PET-MAD-S 1.6 (machine-learned potential) predicts that W2C3 (space group Imm2, #44) has a ΔHf of 0.7 eV/atom.
HSE gives the (11-20) surface plane of CaZnSbH (space group R-3m, #166) (6.5 Å film) an electron affinity of 3.3 eV.
rev-vdW-DF2 gives V_Pt⁰ in Mg3Y3Pt2Al (space group P31m, #157) (54-atom cell, from the pure elements) (remark: doubtful: it includes the strain energy of another functional's geometry) a formation energy E_f of 3.1 eV.
r²SCAN predicts that N_O (site 1 of 3) in Sr2CoReO6 (space group P2_1/c, #14) (1 in 24) (remark: not the ground state) has a unit cell dimension a of 5.596 Å, a b-axis lattice constant of 5.570 Å, a lattice parameter c of 9.625 Å, an average nearest-neighbor distance at the 2-coordinate dopant site of 1.845 Å and a per-atom volume change ΔV/V0 of 0.080 %.
GGA-PBEsol predicts that V_Zn⁰ in SrZn2F6 (space group C2/m, #12) (36-atom cell) (remark: doubtful) has a total spin magnetic moment of the cell of 0.001 μB.
GAM predicts that HfMnIr2 (space group Pmmm, #47) has an electronic density of states near the Fermi level (within about 0.4 eV) of 0.367 states/eV per atom and a largest single-site spin moment (m_max) of 3.824 μB.
r²SCAN gives Sc_Hf in Hf2V3Fe (space group R-3m, #166) (1 in 8) a substitution energy E_sub of 0.8 eV.
SevenNet-0 (machine-learned potential) predicts that Zr4InBi (space group Cmmm, #65) has a V/N of 23 Å3/atom.
r²SCAN predicts that Hf_Sc in ScRhCu4 (space group F-43m, #216) (1 in 4) has a unit cell dimension a of 6.813 Å, an average nearest-neighbor distance at the 16-coordinate dopant site of 2.846 Å and a per-atom volume change ΔV/V0 of -0.113 %.
r2SCAN+rVV10 gives V_Al⁰ (next to 6 Al and 6 Ti) in Ti4Al5 (space group I4/mmm, #139) (27-atom cell) an electronic density of states near the Fermi level (within about 0.4 eV) of 0.733 states/eV per atom.
r²SCAN gives the (010) surface plane of Nb2IrPdSi2 (space group Pmc2_1, #26) (14.6 Å film) an electronic density of states near the Fermi level (within about 0.2 eV) of 0.660 states/eV per atom.
HSE predicts that the (110) surface plane of Sc5Ir4Pd (space group P4/mmm, #123) (4.5 Å film) (remark: doubtful: it includes the strain energy of another functional's geometry) has a surface energy σ of 1.8 J/m2.
r2SCAN+SOC predicts that Sn substituting for Nb (3-fold site) in Nb2CuCS2 (space group P3m1) (1 in 8) has an electronic density of states near the Fermi level (within about 0.4 eV) of 0.238 states/eV per atom.
GGA-PBEsol gives V_Ti⁰ (13-fold site) in Ti3TaC (space group C2/m, #12) (30-atom cell, from the pure elements) a formation energy E_f of 3.1 eV.
GGA-PBEsol gives a neutral Au-on-Cu antisite (site 2 of 2) in MnAu12Cu3 (space group P4/mmm) (32-atom cell) a spin polarisation of the electronic states near the Fermi level of -11.93 %, a total spin magnetic moment of the cell of 9.038 μB and a largest single-site spin moment (m_max) of 4.169 μB.
GGA-PBEsol gives a neutral Ni interstitial in LaPtNiAl (space group R3m) (32-atom cell, from the pure elements) a formation energy E_f of 0.6 eV.
HSE predicts that the (010) surface of NaNiO2 (space group Pmmn) (11.3 Å film) (remark: doubtful: a missing or small moment may come from starting with too little spin, or none) has an electron work function of 4.7 eV.
N12 predicts that the (110) surface plane of ordered Mg0.5Hg0.5Te (space group I-42d, #122) (9.1 Å film) has an electron affinity of 3.6 eV.
v2-sregTM gives a film, in (110) orientation, of CrRuIrGa (about 10 Å thick, with Mo for the outermost Cr) an electronic density of states near the Fermi level (within about 0.2 eV) of 0.477 states/eV per atom, a spin polarisation of the electronic states near the Fermi level of 17.02 % and a largest single-site spin moment (m_max) of 2.118 μB.
r²SCAN predicts that Te_S (next to 1 Ga, 1 Mg and 2 Sc) in MgScGaS4 (space group Imma, #74) (1 in 16) has a calculated largest Eg near the Fermi energy of 0.327 eV and a calculated occupied-unoccupied gap of 0.327 eV.
r²SCAN gives Cu_Co in full-Heusler MnCo2Sn (1 in 16) an electronic density of states near the Fermi level (within about 0.4 eV) of 0.423 states/eV per atom, a spin polarisation of the electronic states near the Fermi level of 11.50 % and a largest single-site spin moment (m_max) of 3.534 μB.
LDA+U predicts that Sn substituting for Ni in Ni2SiO4 (space group Fd-3m) (1 in 8) has a total spin magnetic moment of the cell of 14 μB and a largest single-site spin moment (m_max) of 1.676 μB.
DFT-LDA predicts that Hf_Sc in ScTaCo2Bi2 (space group Pmn2_1, #31) (1 in 4) has a calculated largest Eg near the Fermi energy of 0.840 eV and a calculated occupied-unoccupied gap of 0.000 eV.
rVV10 gives the (100) surface plane of U2Ir2Sn (space group P4/mbm, #127) (3.8 Å film) a net spin moment of 0.9 μ_B/atom.
GGA-PBEsol predicts that Ga_i⁰ in ordered LaGa0.5Al3.5 (space group P4mm, #99) (30-atom cell) has an electronic density of states near the Fermi level (within about 0.4 eV) of 0.495 states/eV per atom.
GGA-PBEsol gives Cd substituting for Cu in La4CuZn (space group P4/mmm) (1 in 4) a substitution energy E_sub of -0.4 eV.
HSE gives the (100) surface of BaSr3Sb2O (space group I4mm) (9.9 Å film) a calculated minimum direct band gap of 0.728 eV.
GGA-PBEsol gives the (110) surface plane of Y4ScSe4 (space group I4/m, #87) (12.3 Å film) an electronic density of states near the Fermi level (within about 0.2 eV) of 0.810 states/eV per atom.
vdW-DF2 predicts that N_i⁰ in La3AgN (space group Cmcm, #63) (30-atom cell) has an electronic density of states near the Fermi level (within about 0.4 eV) of 0.913 states/eV per atom.
GGA-PBEsol predicts that the (10-10) surface plane of AuCuSn2 (space group P-3m1, #164) (7.3 Å film) has an electronic density of states near the Fermi level (within about 0.2 eV) of 0.517 states/eV per atom.
r²SCAN gives Rh_V (site 1 of 3) in Ba5V5O14 (space group P-3m1, #164) (1 in 5) a unit cell dimension a of 5.768 Å, a lattice parameter c of 12.10 Å, an average nearest-neighbor distance at the 6-coordinate dopant site of 2.036 Å and a per-atom volume change ΔV/V0 of 0.436 %.
r²SCAN gives ordered LiAl0.5Ga0.5Se2 (space group Pc, #7) a conduction-band effective mass of 0.33 m_e.